Calculated properties

compound; symmetry; system; theory; remark; result
nitrided SiO2 on Si(110); -; "Si atom (bonded to 3 O at 1.61 to 1.64 Å and 1 N at 1.74 Å; 4.3 Å into the amorphous SiO2 from the interface) in a stack"; HSE; one small model of the interface; IAO-derived net atomic charge q(Si) in the ground state 1.77 e
MoO2Cl2* + Si* -> MoO2Cl* + SiCl* on Mo (321); -; -; RPBE//rev-vdW-DF2; this method puts whole depositions too far uphill; ΔEr (each adsorbed species calculated separately) 0.52 eV
Ni-doped polar orthorhombic HfO2 (Pca2₁) with Ni on 3.12% of cation sites and charge-compensating vacancies on 1.56% of O sites; -; stress-free, one quasi-random Hf31NiO63 cell; r2SCAN+rVV10; not checked against measurements; "a lattice parameter 5.228 angstrom; lattice constant b 5.014 angstrom; c lattice parameter 5.055 angstrom"
the gas-phase reaction CoCp(CO) + SiF(OH)(OSiH3)2 → CoH(OSiF(OSiH3)2)Cp(CO); -; "second reactant: a molecular model of a silanol beside a fluoride; surface modeled: silica"; transition-state theory with Eckart tunneling on PW6B95-D3(BJ)//ωB97X-D3(BJ); "not checked against measurements; needs a change of spin, so may be far slower"; "base-10 logarithm of the bimolecular rate constant in cm³ molecule⁻¹ s⁻¹ for the singlet path at 100 °C in the high-pressure limit -30.1; base-10 logarithm of the bimolecular rate constant in cm³ molecule⁻¹ s⁻¹ for the singlet path at 200 °C in the high-pressure limit -27.6; base-10 logarithm of the bimolecular rate constant in cm³ molecule⁻¹ s⁻¹ for the singlet path at 300 °C in the high-pressure limit -25.9; base-10 logarithm of the bimolecular rate constant in cm³ molecule⁻¹ s⁻¹ for the singlet path at 400 °C in the high-pressure limit -24.7"
dried amorphous SiO2 surface exposing strained Si sites (free OH density 1.4 nm⁻²); -; reaction SiH3Me → SiCH5* + H* (SiH3Me = methylsilane), 1.45 nm² cell; ωB97M-V//r2SCAN+rVV10; "not checked against measurements; one patch of a glass that a learned potential made; the slab has a lower form"; reaction energy with the products still adsorbed, referenced to the separated reactants -1.59 eV
CW2; P-31m, trigonal; molybdenum diffusing interstitially; r²SCAN; -; "Bader atomic charge of molybdenum in the transition-state configuration 0.02 e; transition-state molybdenum magnetic moment 0.0 μB; transition-state relaxation volume 20.2 Å³; shortest Mo–C separation in the transition-state geometry 2.26 angstrom; shortest Mo–W separation in the transition-state geometry 2.46 angstrom"
amorphous In-Ga oxide (In:Ga = 1:1); -; "Ga atom (bonded to 4 O; 3.83 Å from the defect) at an O vacancy holding one H (charge -1; as H on metal; the missing O was bonded to 4 In; nearest metals In at 2.1 Å, In at 2.3 Å, In at 2.3 Å, In at 2.6 Å and Ga at 3.1 Å)"; r²SCAN; "such values missed their lab check; a learned potential made the glass; it may ionize in a larger cell; metals trap two of the electrons, and in HSE06 such forms are almost never as stable as charge +1"; "⁷¹Ga C_Q -13.0 MHz; EFG tensor asymmetry 0.69"
R3m phase of InGaZnO4 with silicon impurities occupying 6.25% of the zinc lattice sites (7.7×10²⁰ per cm³); -; crystal with Ga and Zn in separate layers, periodic array of neutral dopants, at the undoped r2SCAN lattice, site symmetry m; r²SCAN; not checked against measurements; "stress-free strain along c 0.321 %; lattice strain ε⊥c for an unconstrained cell 0.039 %; relative change in lattice parameter per unit dopant concentration 1.74 Å³; calculated energy gap change attributable purely to doping-induced lattice strain -0.020 eV"
Si substituting for Al at the Σ7 (321)[-111] symmetric tilt grain boundary in CsCl-type RuAl; -; one solute atom per 1.00 nm²; RPBE; not checked against measurements; minimum segregation energy over all sites, relative to a substitutional site in bulk RuAl (negative if bound) -0.25 eV
the reaction CH3CH* → CH3C* + H* on Cu(111); -; -; optB88-vdW//rev-vdW-DF2; the same calculation in rev-vdW-DF2 missed its lab check; ETS − EIS, with the adsorbed reactant as initial state 0.80 eV
Si; -; manganese at a substitutional site, neutral, 3 unpaired electrons; r2SCAN + T-matrix; "not checked against measurements; leaves out scattering by the defect's spin or reorientation; rough, as its electronic state depends on the k-points; sensitive to a small gap between the defect's levels"; phonon-scattering resonance frequency f_res 1.6 THz
an adlayer of NbCp on Si-terminated NbSi2(10-12); -; 1.53 nm² cell; RPBE//rev-vdW-DF2; "not checked against measurements; the surface itself rearranges"; "mean formation energy per adsorbate at 2.0 per nm², against Nb(s), CH4(g) and H2(g) 4.74 eV; mean formation energy per adsorbate at 2.6 per nm², against Nb(s), CH4(g) and H2(g) 4.98 eV; mean formation energy per adsorbate at 4.6 per nm², against Nb(s), CH4(g) and H2(g) 6.38 eV"